Calculated properties

Within r²SCAN, Hf<sub>2</sub>CoRh in #123 is found to have an average interband ε₂ between 800 and 2500 nm of 28. Within r²SCAN, Pd<sub>5</sub>PtBi<sub>2</sub> in #55 is found to have an average interband ε₂ between 800 and 2500 nm of 21. Within r²SCAN, VSiAs in #129 is found to have an average interband ε₂ between 800 and 2500 nm of 18. HfCrAl<sub>6</sub> in #123 was studied in r²SCAN, where its average interband ε₂ between 800 and 2500 nm equals 38. Within r²SCAN+rVV10, CsEuS<sub>2</sub> in #194 is found to have an average interband ε₂ between 800 and 2500 nm of 2.1. Pd<sub>9</sub>Ag<sub>2</sub>Sn in #123 was studied in r²SCAN, where its average interband ε₂ between 800 and 2500 nm equals 53. Within r²SCAN, LaRuIr<sub>2</sub>Ga<sub>4</sub> in #166 is found to have an average interband ε₂ between 800 and 2500 nm of 29. Within r²SCAN+rVV10, As3Se2 in R-3m is found to have an average interband ε₂ between 800 and 2500 nm of 11. Within r²SCAN, YAu<sub>2</sub>Al<sub>5</sub> in #71 is found to have an average interband ε₂ between 800 and 2500 nm of 30. Within r²SCAN, SrMg<sub>4</sub>In<sub>8</sub> in #139 is found to have an average interband ε₂ between 800 and 2500 nm of 61. CoPdAs in #129 was studied in r²SCAN, where its average interband ε₂ between 800 and 2500 nm equals 34. Within r²SCAN, ScPd<sub>14</sub>In in #123 is found to have an average interband ε₂ between 800 and 2500 nm of 49. Within r²SCAN, Hf<sub>4</sub>MoIn<sub>3</sub> in #123 is found to have an average interband ε₂ between 800 and 2500 nm of 31. Sr<sub>2</sub>Au<sub>3</sub>ZnSn<sub>4</sub> in #115 was studied in r²SCAN, where its average interband ε₂ between 800 and 2500 nm equals 24. La<sub>2</sub>Ir<sub>4</sub>AlSi<sub>3</sub> in #115 was studied in r²SCAN, where its average interband ε₂ between 800 and 2500 nm equals 30. Ca2Ge2Bi in Cmmm was studied in r²SCAN+rVV10, where its average interband ε₂ between 800 and 2500 nm equals 17.